Calculated properties

| crystal | space group | system | functional | remark | surface energy [J/m²] |
|---|---|---|---|---|---|
| TaSeS(100) | Pnma | - | r2SCAN+rVV10 | - | 0.18 |
| Ag2BeSiTe4(101) | I-4 | - | r2SCAN meta-GGA | - | 0.32 |
| Ba3Ta4O12(100) | Im-3m | - | r2SCAN meta-GGA | - | 1.15 |
| Ti13Rh4Pt15N6(110) | Pm-3m | - | GGA-PBEsol | - | 2.54 |
| LiScHf4Zr15O39(001) | P1 | - | r2SCAN meta-GGA | may be polar | 1.34 |
| Ta6C5Te(0001) | P-3m1 | - | r2SCAN meta-GGA | - | 0.84 |
| Y9C3O2NF6(001) | P1 | - | r2SCAN meta-GGA | - | 0.26 |
| CaO3(010) | Aea2 | - | r2SCAN+rVV10 | - | 0.82 |
| Li2SrGeTe4(211) | I-42m | - | r2SCAN+rVV10 | - | 0.46 |
| Co2FeAl(100) | P4/mmm | - | r2SCAN meta-GGA | - | 2.49 |
| CeNi3 | P63/mmc | (10-11) surface, no spin | r2SCAN+rVV10 | - | 1.92 |
| LiTa3Os4(101) | I41/amd | - | r2SCAN meta-GGA | - | 3.04 |